{"compound": "Os2Ge3", "space_group": "Pbcn, orthorhombic", "system": "(021) face", "method": "DFT-r2SCAN", "surface energy [J/m2]": 1.77}
{"compound": "AlCuZr4", "space_group": "P-6m2, hexagonal", "system": "(10-12) face", "method": "DFT-r2SCAN", "surface energy [J/m2]": 1.75}
{"compound": "SnBiTe3", "space_group": "R3m, rhombohedral", "method": "r2SCAN+rVV10", "shear modulus [GPa]": 10, "Young's modulus [GPa]": 27}
{"compound": "Sn7Fe5", "space_group": "I4mm, tetragonal", "method": "DFT-r2SCAN", "energy of formation [eV/atom]": 0.16}
{"compound": "NaBO2", "space_group": "R-3c", "method": "DFT-HSE06", "calculated least direct gap [eV]": 6.04}
{"compound": "TiHfB4", "space_group": "P6/mmm, hexagonal", "method": "DFT-r2SCAN", "bulk modulus [GPa]": 257}
{"compound": "CoMn8", "space_group": "I4/mmm, tetragonal", "method": "DFT-r2SCAN", "largest atomic moment [μB]": 3.77, "magnetisation [T]": 0.00, "size of the spin polarisation at Fermi level [%]": 0.00}
{"compound": "Nb3YO9", "space_group": "P21/m, monoclinic", "method": "DD-r2SCANH with spin-orbit coupling", "calculated band gap [eV]": 4.68}